Calculations on LiMgPd₂Al₂ in P3̄m1, No. 164 with r2SCAN yield an elastic shear modulus of 61 GPa and a modulus of elasticity of 154 GPa.